Calculations on a freestanding HfO<sub>2</sub> membrane with (100) faces and 6 cation layers, derived from the antipolar orthorhombic Pbca polymorph (reference cell for hkl: 10.0 × 5.2 × 5.0 Å, O → NH substitutions per face: 1 per 26 Å²) with r2SCAN+rVV10 (remark: not checked against measurements) yield an average bond length of 4-fold coordinated surface O of 2.18 Å and an avg. Bader charge of surface O (CN = 4) of -1.35 e.